{"compound": "N5Ti8", "space_group": "P-4m2", "system": "P at infinite dilution", "method": "r2SCAN meta-GGA", "E_sol(P) [eV]": -0.44, "P solution enthalpy at saturation [eV]": 2.56, "V(cell with one P solute) − V(pristine cell) [Å^3]": 14.3}
{"compound": "GaHf2N", "space_group": "P63/mmc", "system": "P at infinite dilution", "method": "r2SCAN meta-GGA", "E_sol(P) [eV]": -1.13, "P solution enthalpy at saturation [eV]": 1.11, "V(cell with one P solute) − V(pristine cell) [Å^3]": -4.6}